First-principles data

DFT-HSE06 gives Si5C [No. 44] a ΔEf of 0.14 eV/atom. DFT-r2SCAN gives Zn3Se2Te [No. 44] a ΔEf of -0.74 eV/atom.